Computed values

## ordered In0.2Al0.8Sb0.2As0.8 (R3m)
r2SCAN results
cell volume per atom: 25.2 Å^3/atom

## Si2CSn (Fmm2)
r2SCAN results
cell volume per atom: 18.7 Å^3/atom